crystal, case, theory, remark, energy relative to the bulk β (C2/m) phase and free H2O at 0 K [meV per cation]
(001)-oriented freestanding β-Ga2O3 (C2/m) film 6 cation layers thick, "indexed using lattice parameters 12.2, 3.0 and 5.8 Å, 2×1 simulation cell, 2 H2O per 37 Å² added to each of the two surfaces", one-shot HSE06 on r2SCAN+rVV10 orbitals and geometries, not checked against measurements, -34.8